DFT results

Our DFT code (r2SCAN) gives the 2% compressively strained NiO/MgO/Ag(100) heterostructure a Φ of 3.81 eV, an ordering energy ΔE of 115 meV and a work of separation per unit area of 0.557 J m⁻². VASP (PBE+U) gives MgO/NiO/MgO/Au(100) at −2% strain a Φ of 3.62 eV, an ordering energy ΔE of 63.7 meV and a work of separation per unit area of 0.338 J m⁻². PBE+U predicts that Pd(100)|NiO|MgO at +1.2% strain has a Φ of 3.41 eV, an ordering energy ΔE of 80.0 meV, a thickness-integrated film stress of -10.1 N/m and a work of separation per unit area of 0.800 J m⁻². PBE+U gives Ag(100)|NiO|NiO|NiO at −1.2% strain a Φ of 3.66 eV, an ordering energy ΔE of 78.9 meV, a thickness-integrated film stress of -6.88 N/m and a work of separation per unit area of 0.434 J m⁻².